First-principles data

| crystal | space group | case | functional | Bader atomic charge at a single Hf site (distance to defect centre: 4.4 Å) [e] | Bader atomic charge at a single O site (distance to defect centre: 5.8 Å) [e] |
|---|---|---|---|---|---|
| monoclinic hafnium oxide | P21/c | Ba–Ta defect pair (Ba_{Hf}–Ta_{Hf}), charge state -1 | r2SCAN meta-GGA | 2.64 | -1.28 |